Computed values

| Formula | Symmetry | Case | Functional | Remark | Marcus capture barrier (hole capture at charge -3) [eV] |
|---|---|---|---|---|---|
| monoclinic hafnium dioxide | P2$_1$/c, #14 | $\mathrm{Cu_{Hf}}$ center, μ$_{tot}$(q = -2) = 1 μB, μ$_{tot}$(q = -3) = 0 μB | HSE06 hybrid DFT | the host also self-traps holes; such barriers missed their lab check, and real ones can be far lower | 2.41 |